Calculated properties

* Zn interstitial near the amorphous HfO2/amorphous InGaZn4O7 interface, 7.1 Å into the amorphous InGaZn4O7 from interface 2, bonded to 4 O + 1 Zn at charge +2: HISS (remark: one site in one model; shallow levels aren't counted) stable charge across the gap of amorphous InGaZn4O7 2 e
* amorphous In-Ga-Zn-O (In:Ga:Zn = 1:4:1), O atom (neighbours Ga at 1.91 Å (which has 5 O), In at 2.13 Å (5 O), In at 2.16 Å (6 O)), defect-free, quenched sample 4, 1 eV broadening, energy scale calibrated to ZnO's measured peak: r2SCAN with half a core hole (remark: not checked against measurements; a learned potential made the glass) peak cross-section of the O K-edge absorption (1st of 3 peaks) 1.09 Mb, peak cross-section of the O K-edge absorption (2nd of 3 peaks) 0.80 Mb, peak cross-section of the O K-edge absorption (3rd of 3 peaks) 0.67 Mb
* 4H-SiC (P63mc) with Zn on 2.78% of the Si sites (1.3×10²¹ cm⁻³), periodic array of neutral dopants, site beside 4 C (hexagonal), at the undoped r2SCAN lattice, site symmetry 3m, no spin-orbit coupling: HSE06 on r2SCAN geometries (remark: not checked against measurements; another form is close in energy, and other methods may prefer it) shift on doping of the lowest level into which the conduction band edge splits (minority spin) 0.074 eV, spectral weight of the lowest level into which the conduction band edge splits (minority spin) 72 %, shift on doping of the second-lowest level into which the conduction band edge splits (minority spin) 0.322 eV, spectral weight of the second-lowest level into which the conduction band edge splits (minority spin) 24 %
* bare (010) face of beta-Ga2O3, Cl atom (in AlCl2; bonded to Al, and to Ga of the surface) of reacted AlCl3 (split into AlCl2 (on Ga and O) and Cl (on Ga)), coverage 0.73 per nm²: r2SCAN ΔSCF on r2SCAN+rVV10 geometries (remark: not checked against measurements; the surface is metastable, as it has a lower form; other products may be lower) core-level Cl 2p3/2 binding-energy shift (relative to Cl bonded to Al in gaseous AlCl3) -0.46 eV, initial-state part of the Cl 2p3/2 shift (relative to Cl bonded to Al in gaseous AlCl3) 1.04 eV, final-state (screening) part of the Cl 2p3/2 shift (relative to Cl bonded to Al in gaseous AlCl3) -1.50 eV
* h-BN, magnesium at the boron position, at the measured lattice, charge 0, spin 1/2, about C1 symmetry, nucleus: B with 3 N at 1.41 to 1.47 Å, 3.97 Å from the atom with the most spin: r2SCAN on HSE06 geometries quadrupole coupling eQVzz/h of ¹¹B 3.66 MHz, net spin on the atom (in its Voronoi cell) 0.007 electrons
* CuAu-I ordered In0.5Ga0.5As, defect pair of carbon at the arsenic position and carbon at the arsenic position, In and Ga in alternate (001) planes (the real alloy is mostly random), charge +2, C1 symmetry, local vibrational mode: the highest of 4 found about its light atoms, mainly a stretch of C-C: RPBE at r2SCAN's lattice harmonic wavenumber (64-site cell, one k-point) 1837 cm-1
* near-interface O interstitial in the o-HfO2(100)/a-SiO2 stack, 1.2 Å into the amorphous SiO2 from interface 1, bonded to 2 O at charge +2, bonded to 1 Hf + 1 Si at charge -2: DFT (r2SCAN) (remark: one site in one model; a metastable level in HSE06; the same calculation in HSE06 missed its lab check) transition level above valence band of orthorhombic HfO2 (0/-1) 1.83 eV
* stibnite (Sb2S3), gallium at the antimony position, on the 4c site with 5 S neighbours at a mean 2.70 Å: DD-RSH-CAM (remark: a further charge may be stable; a charge may not be stable) highest stable charge 0.00 e
* clean Al(111) surface, band of the Al-F stretch of F bonded to Al and Mo (the lower in wavenumber of 2 such; 3 modes per cell) at the reacting site after the step MoF6 → MoF5* + F*, 1.1 nm² cell: DFT (PBEsol) (remark: the product may have lower forms) mean length of the stretching bonds 1.828 Å
* the product complex of the gas-phase protolysis TaH3Cp2 + PH3 → TaH3(PH2)Cp + CpH, singlet: ωB97X-D3(BJ) entropy at 298 K and 1 bar relative to the separated reactants -125.7 J/(mol K), total Hirshfeld charge on the first reactant's atoms 0.07 e
* the gas-phase dissociative ionization e⁻ + Si(NiPr2) → Si + NiPr2⁺ (rearranged) + 2 e⁻: CCSD(T)//ωB97X-D3(BJ) (remark: not checked against measurements) thermochemical threshold energy at 0 K 8.56 eV
* Si-I, defect pair of an interstitial cobalt atom and substitutional indium, charge 0, spin 1, about C3v symmetry, nucleus: Si with 4 Si at 2.33 to 2.39 Å and 1 Co at 2.46 Å, 2.46 Å from the atom with the most spin, mean of 3 alike: hybrid DFT (HSE06) (remark: the isotropic part lacks core polarization) isotropic ²⁹Si hyperfine coupling a -6.24 MHz, axial ²⁹Si hyperfine coupling b (A∥ = a + 2b) 0.68 MHz
* wz-ZnO with La and compensating vacancies on 4.17% and 2.08% of the cation lattice sites, respectively, stress-free, one quasi-random Zn45La2O48 cell, lowest unconstrained path found for polarization reversal in 48 formula units: r2SCAN+rVV10 (remark: not checked against measurements) switching barrier 54.2 meV per formula unit
* MgO [Fm-3m], defect pair of a vacancy on the magnesium sublattice and titanium at the magnesium position, charge -1, spin 1/2, about Cs symmetry, nucleus: O with 5 Mg at 2.11 to 2.16 Å and 1 Ti at 2.14 Å, 2.14 Å from the atom with the most spin: DD-PBE0 on HSE06 geometries isotropic ¹⁷O hyperfine coupling a 1.28 MHz, axial ¹⁷O hyperfine coupling b (A∥ = a + 2b) -0.67 MHz, quadrupole coupling eQVzz/h of ¹⁷O -0.66 MHz, net spin on the atom (in its Voronoi cell) 0.004 electrons
* Al(CH2CHCH2)(CH3)* → Al(CH2CHCH2)* + CH3* on Al-terminated NiAl(100): RPBE//rev-vdW-DF2 activation barrier from the adsorbed reactant 0.51 eV
* amorphous In2O3, O atom (neighbours In at 2.11 Å (which has 5 O), In at 2.19 Å (6 O), In at 2.31 Å (6 O), In at 2.34 Å (6 O), In at 2.62 Å (6 O); 2.44 Å from the defect) at an O vacancy (charge +2; the missing O was bonded to 3 In; nearest metals In at 2.2 Å, In at 2.3 Å, In at 2.4 Å, In at 3.1 Å and In at 3.2 Å): LAK on r2SCAN geometries (remark: such values missed their lab check; a learned potential made the glass; the sign means little, as η is near 1) quadrupole coupling C_Q of ¹⁷O 2.11 MHz, field-gradient asymmetry η 0.84
* HfZrO4 [Pc], Al on Zr's site next to La on Hf's site, polar orthorhombic phase, Hf and Zr in alternate (001) planes, charge -2: DFT (r2SCAN) Bader charge of O (one atom 4.2 Å from the defect's centre) -1.35 e, Bader charge of Zr (one atom 4.4 Å from the defect's centre) 2.65 e, Bader charge of Hf (one atom 4.5 Å from the defect's centre) 2.64 e
* (33-64) TB in TaN (WC structure): r2SCAN + Landauer transport (remark: this method missed its lab check on pure metals' clean boundaries; a lower structure may exist; sensitive to the cell, as the crystal has few channels) specific resistance 107 fΩ m², mean electron reflection probability 77.3 %, Landauer conductance per area 0.007229 ×10¹⁵ S/m²
* ZrSi2 [Cmcm], interstitial oxygen atom, most stable site, O next to 1 Si and 1 Zr: DFT (r2SCAN) (remark: rough, from a coarse k-mesh) relaxation volume 12.5 Å³
* amorphous In-Ga oxide (In:Ga = 3:1), In atom (bonded to 5 O; 2.55 Å from the defect) at interstitial H (charge +1; as a hydroxyl; nearest metals In at 2.4 Å, In at 2.6 Å, In at 2.6 Å, In at 2.8 Å and In at 2.9 Å): DFT (r2SCAN) (remark: such values missed their lab check, which had only other elements; a learned potential made the glass) quadrupole coupling C_Q of ¹¹⁵In -197 MHz, field-gradient asymmetry η 0.47
* Ti5Si3 [P63/mcm], randomly located silicon vacancy defects (V_Si), 6.2 per 100 lattice sites, or 17% of the Si sites, begun with parallel moments: r2SCAN on PBEsol geometries (remark: some moments ended antiparallel, which may not be the lowest order; this functional tends to overestimate metals' moments; relaxed without spin) mean size of an atom's magnetic moment 0.12 μB, largest size of an atom's magnetic moment 1.04 μB
* hydroxyl-covered monoclinic ZrO2(001) with a bridging OH density of 7.5 × 10¹⁴ cm⁻², N atom (in C12H29N3Ta; bonded to 2 C and Ta, and to Zr of the surface) of the adsorbed product of the step O-H* + Ta(NtBu)(NEt2)3 → O-Ta(NtBu)(NEt2)2* + HNEt2, coverage 0.93 per nm²: HSE06 ΔSCF on r2SCAN+rVV10 geometries (remark: its lab check passed, but had no case like this; the product may have lower forms) core-level N 1s binding energy (from the vacuum level of the adsorbate-free surface, calibrated to one measured line) 402.61 eV
* CH3CHOH adsorbed on the MeCp-precovered Rh(111) surface (1.9 MeCp/nm²), 1.57 nm² cell: rev-vdW-DF2 (remark: this method missed its lab check on clean surfaces) formation energy (against CH4(g), H2O(g) and H2(g)) 1.43 eV
* clean W(110) surface, surface W atom (bonded to H and 10 W; level with the adsorbate-free surface's top heavy atom; one of 2 alike) beside the adsorbed product of the step BH3 → BH2* + H*, coverage 0.88 per nm²: r2SCAN on r2SCAN+rVV10 geometries (remark: the product may have lower forms) Bader charge of W (ground state) 0.12 e, Bader charge of W (with the core hole, counting its charge) -0.46 e, range of the initial-state W 4f7/2 shifts over the like atoms (highest less lowest) 0.06 eV
* amorphous In-Ga-Zn-O (In:Ga:Zn = 5:1:6), O atom (bonded to 2 In and 2 Zn; 3.99 Å from the defect) at interstitial H (charge -1; as a hydroxyl; nearest metals Ga at 2.4 Å, In at 2.5 Å, Ga at 2.5 Å, Zn at 2.6 Å and Zn at 2.6 Å): DFT (r2SCAN) (remark: not checked against measurements; a learned potential made the glass; it may ionize in a larger cell; metals trap two of the electrons, and in HSE06 such forms are almost never as stable as charge +1; includes a lasting rearrangement of the glass; without the cell's charged background, about 0.2 eV higher per unit of positive charge; with the core hole its sign may differ) initial-state O 1s binding-energy shift (relative to its element's mean in the defect-free film) -0.24 eV, initial-state O 1s binding-energy shift (relative to the same atom without the defect) -0.26 eV
* free-standing (112) slab of tetragonal (P42/nmc) HfO2 with 8 cation layers, indexed on a 3.6 × 3.6 × 5.2 Å cell, with 4 H2O taken up on each face per 36 Å² cell: r2SCAN+rVV10 (remark: not checked against measurements; it may have no barrier to the lower form; only metastable) effective coordination number in cation layer 1 (counted from the surface, mean of both faces) 7.2
* β2(2×4) reconstruction of otherwise bare GaAs(001), reaction AsH2C(CH3)3(g) + Cl* → AsHC(CH3)3* + HCl(g) (exchange with a surface group; the molecule's H atom bonds to the surface group's Cl atom, and the rest of the molecule stays on the surface) at a surface Ga atom at the trench's edge, a neighbouring As bears H, 2.55 nm² cell: rev-vdW-DF2//r2SCAN+rVV10 (remark: not checked against measurements; a higher saddle may lie on the way; a lower path may exist; the barrier may be largely the molecule's release from another site) activation barrier (from the adsorbed state) 1.94 eV, transition-state energy (relative to the separated reactants) 1.01 eV, reverse barrier (from the adsorbed products) 1.24 eV
* corundum (Al2O3), defect pair of gallium at the aluminum position and gallium at the aluminum position, charge -1, spin 1/2, about C1 symmetry, nucleus: O with 3 Al at 1.81 to 1.93 Å, 2.27 Å from the atom with the most spin: hybrid DFT (HSE06) (remark: this charge is never the stable one) isotropic ¹⁷O hyperfine coupling a -59.1 MHz, axial ¹⁷O hyperfine coupling b (A∥ = a + 2b) -5.81 MHz, quadrupole coupling eQVzz/h of ¹⁷O 2.39 MHz, field-gradient asymmetry η 0.72, net spin on the atom (in its Voronoi cell) 0.043 electrons, net s spin on the atom (in its PAW sphere) 0.006 electrons
* clean Mo(110) surface, Si atom (bonded to 2 H and 2 N, and to 4 Mo of the surface) of intact adsorbed SiH2(NHtBu)2, coverage 0.65 per nm²: RPBE ΔSCF on r2SCAN+rVV10 geometries (remark: its lab check passed, but had no case like this; at best metastable, as a reacted form is lower) core-level Si 2p3/2 binding energy (from the Fermi level, calibrated to one measured line) 100.80 eV
* zinc blende Zn0.67Mg0.33O with Al on 12.5% of the cation sites and compensating vacancies on 6.25% of the cation sites, stress-free, one quasi-random Zn23Mg16Al6O48 cell: r2SCAN+rVV10 (remark: not checked against measurements) lattice constant a 4.511 Å
* amorphous In-Ga-Zn oxide (In:Ga:Zn = 2:3:1), Ga atom (bonded to 4 O; 3.27 Å from the defect) at an O vacancy holding two H (charge 0; as two H on metals; the missing O was bonded to 1 In and 2 Ga; nearest metals In at 1.9 Å, Ga at 2.0 Å, Ga at 2.5 Å, Ga at 3.2 Å and Ga at 3.6 Å): LAK on r2SCAN geometries (remark: such values missed their lab check; a learned potential made the glass; includes a lasting rearrangement of the glass) quadrupole coupling C_Q of ⁷¹Ga 20.5 MHz
* amorphous In-Ga-Zn-O (In:Ga:Zn = 1:1:4), O atom (neighbours Zn at 1.91 Å (which has 4 O), Zn at 2.00 Å (4 O), Zn at 2.11 Å (4 O), In at 2.16 Å (6 O)), defect-free, quenched sample 5, 1 eV broadening, energy scale calibrated to ZnO's measured peak: LAK with a full core hole on r2SCAN geometries (remark: not checked against measurements; a learned potential made the glass) peak cross-section of the O K-edge absorption (the only peak) 1.24 Mb